First-principles data

La3FeGaS7 (P63) by r2SCAN → distance to the next valence band of its spin 0.84 eV
orthorhombic Cs4Zn3F10 (Cmce) by HSE06 → theoretical least direct gap 7.16 eV, theoretical band gap with spin-orbit coupling 7.16 eV
tetragonal Ti3CrIr2 (P4/mmm) by r2SCAN → interband ε2 (0.5 eV) 56, interband ε2 (0.75 eV) 45, interband ε2 (1 eV) 39, interband ε2 (1.25 eV) 35, interband ε2 (1.5 eV) 31, interband ε2 (2 eV) 28
tetragonal CrMn6GaN2 (P4/mmm) by r2SCAN → electrons per atom (filled shells, Cr 3d) 4.9, band centre from the Fermi level (filled shells, Cr 3d) -2.57 eV, electrons per atom (filled shells, Mn 3d) 5.6, band centre from the Fermi level (filled shells, Mn 3d) -3.16 eV, electrons per atom (filled shells, Ga 4s) 1.4, band centre from the Fermi level (filled shells, Ga 4s) -7.11 eV
triclinic C6H5ClN2O2 (P-1) by r2SCAN+rVV10 → electrons per atom (filled shells, N 2p) 2.9, band centre from the valence band top (filled shells, N 2p) -6.57 eV, electrons per atom (filled shells, Cl 3p) 5.0, band centre from the valence band top (filled shells, Cl 3p) -3.37 eV
orthorhombic Ba2Ni2CuN2 (Cmce) by r2SCAN → mean Bader charge (Ba) 1.26 e, mean Bader charge (Ni) 0.06 e, mean Bader charge (Cu) 0.22 e, mean Bader charge (N) -1.43 e
La6Rh2N (P21/c) by r2SCAN → field gradient Vzz (Rh) 14.5 ×10²¹ V/m², field gradient's asymmetry (Rh) 0.23, field gradient Vzz (N) -0.85 ×10²¹ V/m², field gradient's asymmetry (N) 0.12, quadrupole coupling size (N) 0.419 MHz, highest NQR line (N) 0.327 MHz
Co3Ir (Pmm2) by r2SCAN with spin–orbit coupling → magnetic anisotropy constant 2.12 MJ/m³, magnetic anisotropy energy 0.21 meV per magnetic atom, magnetic anisotropy field 3.5 T, magnetic hardness parameter 1.08, bound on the energy product 451 kJ/m³, spin magnetisation 1.51 T
monoclinic Sr2Ni3Zn2 (C2/m) by r2SCAN → mean Bader basin volume (Sr) 20.7 Å³, mean Bader basin volume (Ni) 20.4 Å³, mean Bader basin volume (Zn) 21.4 Å³
orthorhombic C12H14O6 (C222_1) by r2SCAN+rVV10 → electron density of states mass 16 m_e, effective density of conduction states at 300 K 1.6e+21 per cm³, distance to the next conduction band 0.00 eV, hole mass 10 m_e, hole density of states mass 13 m_e, effective density of valence states at 300 K 1.2e+21 per cm³
tetragonal SrCa2Pt2 (P4/mbm) by r2SCAN → unscreened plasma energy of free electrons 2.12 eV, least unscreened plasma energy over polarisations 1.99 eV, lowest plasmon 8.30 eV, plasmonic quality −ε1/ε2 at 633 nm 0.03, sunlight absorbed by an opaque piece 48 %, daylight through a 10 nm film 31 %
MgAu2Ga2 (P63/mmc) by r2SCAN → nearest neighbours (Au–Ga) 2.58 Å, nearest neighbours (Mg–Au) 2.86 Å
orthorhombic Ir2In2Ga (Immm) by r2SCAN → electrons per atom (filled shells, Ga 4s) 1.1, band centre from the Fermi level (filled shells, Ga 4s) -7.15 eV, electrons per atom (filled shells, Ga 4p) 2.0, band centre from the Fermi level (filled shells, Ga 4p) -4.72 eV
trigonal TiCr3Ga2C2 (P3m1) by r2SCAN → volume 12.3 Å³ per atom
hexagonal Zr4ZnC2Sb (P-6m2) by r2SCAN → volume 17.5 Å³ per atom
Sr2Ni3CuSb4 (P-4m2) by r2SCAN → interband ε2 (0.5 eV) 53, interband ε2 (0.75 eV) 37, interband ε2 (1 eV) 24, interband ε2 (1.25 eV) 14, interband ε2 (1.5 eV) 11, interband ε2 (2 eV) 6.1
monoclinic Cs2PbCu2Cl6 (C2/m) by r2SCAN+rVV10 → theoretical least direct gap with spin-orbit coupling 1.88 eV
hexagonal K2HfSi3O9 (P6_3/m) by r2SCAN → quadrupole coupling size (Hf) 271 MHz, highest NQR line (Hf) 58.1 MHz, field gradient Vzz (Si) 3.20 ×10²¹ V/m², field gradient's asymmetry (Si) 0.96
tetragonal Y4PtSe3 (I4/mmm) by r2SCAN → mean Bader charge (Y) 1.76 e, mean Bader charge (Pt) -2.37 e, mean Bader charge (Se) -1.56 e
rhombohedral CuIn2SbO6 (R3) by r2SCAN → reflectance (450 nm) 12 %, reflectance (550 nm) 11 %, reflectance (633 nm) 11 %, reflectance (650 nm) 11 %
Ba2CeNiO5 (Cmc21) by r2SCAN+U → mean Bader basin volume (Ba) 23.6 Å³, mean Bader basin volume (Ce) 16.0 Å³, mean Bader basin volume (Ni) 11.0 Å³, mean Bader basin volume (O) 15.2 Å³
trigonal Rb3ScTa2O8 (P-3m1) by r2SCAN → hole mass (in the ab plane) 3.4 m_e, hole mass (along c) 3.1 m_e
tetragonal GaVMoO6 (P4_2nm) by r2SCAN+U → electron effective mass 2.40 electron masses
hexagonal ZnSe (P6_3mc) by r2SCAN → elastic constant (C11) 108 GPa, elastic constant (C12) 49.2 GPa, elastic constant (C13) 37.4 GPa, elastic constant (C33) 122 GPa, elastic constant (C44) 25.8 GPa
Sr2Pd3PtSb4 (P-4m2) by r2SCAN → colour CIELAB (L*) 74, colour CIELAB (a*) 9, colour CIELAB (b*) 18, colour CIELAB (C*) 20
monoclinic YbV4O8 (P2_1/c) by r2SCAN+U → states at Fermi level with spin-orbit coupling 0.36 per eV per atom
tetragonal Sr2NiRh3Ga4 (P-4m2) by r2SCAN → bulk modulus 102 GPa
orthorhombic SbTe (Imm2) by r2SCAN+rVV10 → permittivity at 633 nm (ε1) -5.5, permittivity at 633 nm (ε2) 24
orthorhombic Zr2IrPt (Pmc2_1) by r2SCAN → permittivity at 633 nm (ε1) 9.6, permittivity at 633 nm (ε2) 18
SrAgAl2 (R3m) by r2SCAN → absorption of a small sphere in water (400 to 700 nm) 20 μm²/μm³, absorption of a small sphere in water (700 to 1350 nm) 7.7 μm²/μm³
rhombohedral Ti2V3Mn (R-3m) by r2SCAN → shear modulus 55.1 GPa, Young's modulus 150 GPa, Poisson ratio 0.36, density 5.94 g/cm³, hydrostatic bulk modulus 178 GPa, universal anisotropy index 0.27
monoclinic LaWO4Br (C2/m) by r2SCAN → distance to the next valence band 0.44 eV